Ge3 S1 Se1 Sn3 Te4 (Cm, #8) by DFT-r2SCAN => θ_D^el 196.8 K
Al3 Au1 Cu2 Sc2 Zr1 (Amm2, #38) by DFT-PBEsol => θ_D^el 359.1 K